Simulation summary

DFT-r2SCAN run on Co2Al [P-3m1] finished: E_form = -0.32 eV/atom